Calculated properties

orthorhombic SrV2O6 in Pnma, No. 62
functional: DFT (r2SCAN)
B_0: 84 GPa

trigonal YCu3P2 in P-3m1, No. 164
functional: DFT (r2SCAN)
B_0: 122 GPa